tetragonal (P42/nmc) ZrO2 with Al on 3.12% of the cation sites and V on 3.12% of the cation sites, stress-free, one quasi-random Zr30AlVO64 cell | r²SCAN+rVV10 (remark: not checked against measurements) | calculated band gap (counting any defect levels): 2.7 eV
an O vacancy with added S near the interface of amorphous SiO2 on amorphous InGaZnO4, 0.3 Å into the amorphous SiO2 from interface 1 | HISS (remark: one site in one model; a nearby site is lower; a lower state of another sort isn't counted; includes a wider rearrangement of the stack; its depth differs with its charge; not checked against measurements) | S binding energy at fixed charge state q = +2 (free-atom reference, positive = bound): 1.98 eV | binding energy of S relative to a free S atom (positive if bound), Fermi level at midgap of amorphous InGaZnO4: 1.98 eV